Simulation summary

Within transition-state theory on r2SCAN+rVV10, the reaction O-B(OiPr)2* + H2O → O-B(OH)(OiPr)* + iPrOH (co-reactant's ligand exchange; following O-H* + B(OiPr)3 → O-B(OiPr)2* + iPrOH; the grafted B is bonded to one O of the surface) on α-cristobalite SiO2(101) with 4.9 single silanols per nm² (1.63 nm² cell) (remark: this method missed its lab check on barriers; the products lie above the transition state) is found to have a log10 of the pseudo-first-order rate constant (s⁻¹) for reaction of a free site with the gas at 1 Torr and 100 °C of 0.6, a log10 of the pseudo-first-order rate constant (s⁻¹) for reaction of a free site with the gas at 1 Torr and 200 °C of 0.5, a log10 of the pseudo-first-order rate constant (s⁻¹) for reaction of a free site with the gas at 1 Torr and 300 °C of 0.5, a log10 of the pseudo-first-order rate constant (s⁻¹) for reaction of a free site with the gas at 1 Torr and 400 °C of 0.5, a log10 of the rate constant (s⁻¹) for reaction from the adsorbed state at 100 °C of 3.8 and a log10 of the rate constant (s⁻¹) for reaction from the adsorbed state at 200 °C of 5.4.